the reaction Mo((CH3)3CN)(N(CH3)2)* → Mo((CH3)3CN)* + N(CH3)2* on Mo(110) was studied in rev-vdW-DF2, where its Mo-N distance in the transition state (breaking bond) equals 2.72 Å, its magnitude of the transition state's imaginary frequency (rigid slab) equals 65 cm-1, its net Bader charge on the adsorbate in the transition state equals -1.11 e and its zero-point correction to the forward barrier equals -0.04 eV. the surface reaction Mo(NH2)Cl4(ads) → MoCl4(ads) + NH2(ads) on Mo/N-terminated β-Mo2N(001) was studied in rev-vdW-DF2, where its Mo-N distance in the transition state (breaking bond) equals 2.53 Å, its magnitude of the transition state's imaginary frequency (rigid slab) equals 201 cm-1, its net Bader charge on the adsorbate in the transition state equals -1.43 e and its zero-point correction to the forward barrier equals -0.03 eV. the reaction Mo(N(CH3)2)2* + H* → Mo(N(CH3)2)* + HN(CH3)2* on Si-terminated hexagonal MoSi2(10-11) was studied in rev-vdW-DF2 (remark: a lower path, on which other bonds change too, may exist), where its Mo-N distance in the transition state (breaking bond) equals 3.74 Å, its N-H distance in the transition state (forming bond) equals 1.61 Å, its magnitude of the transition state's imaginary frequency (rigid slab) equals 1180 cm-1, its net Bader charge on the adsorbate in the transition state equals -0.36 e and its zero-point correction to the forward barrier equals -0.11 eV. Within rev-vdW-DF2, the reaction Mo((CH3)3CN)2(N(CH3)2)2* + H* → Mo((CH3)3CN)2(N(CH3)2)* + HN(CH3)2* on Si-terminated Mo3Si(110) (remark: a lower path, on which other bonds change too, may exist) is found to have a Mo-N distance in the transition state (breaking bond) of 3.67 Å, a N-H distance in the transition state (forming bond) of 1.52 Å, a magnitude of the transition state's imaginary frequency (rigid slab) of 1248 cm-1, a net Bader charge on the adsorbate in the transition state of -1.18 e and a zero-point correction to the forward barrier of -0.13 eV.